First-principles data

With PBEsol+DMFT, we obtain for the (001) surface of Mn3Si (Pmmn) (12.7 Å film) a largest lasting moment of a d shell in the paramagnet of 2.575 μB and a largest instantaneous moment of a d shell of 3.008 μB.